the magnesium chromium molybdenum telluride Mg$_2$Cr$_3$MoTe$_8$ (R$\bar{3}$m) was studied in r²SCAN+rVV10, where its volume equals 28.1 Å³ per atom.
intermetallic CoInSn$_2$ (Immm) was studied in DFT-r2SCAN, where its volume equals 21.3 Å³ per atom.
the nickel zirconium selenide NiZrSe$_5$ (P2$_1$/m) was studied in r²SCAN+rVV10, where its volume equals 22.4 Å³ per atom.
Within DFT-r2SCAN, F9 Ge2 Ti1 (P$\bar{1}$) is found to have a volume of 17.0 Å³ per atom.